Simulation summary

According to r2SCAN, Ba1 Ca3 Rh1 (Imm2, #44) has a formation energy from the elements of -0.22 eV atom⁻¹.